Li4Ce3AgSe8 [R-3m]; r²SCAN; volume 23.7 A^3/atom